Sr4PdPb [Pmn21], -3.6% uniaxial strain along [010]; DFT (PBE); lattice constant a: 5.411 Å; unit-cell parameter b: 8.024 Å; cell parameter along the c axis: 10.15 Å; ρ$_{calc}$: 5.003 g cm⁻³; mean nearest-neighbour distance: 3.220 Å; smallest first-neighbour distance of lead: 3.379 Å
GeC (germanium carbide) [R$\bar{3}$m, No. 166], external pressure of 6 GPa; GLLB-SC; average electron effective mass: 0.31 m_0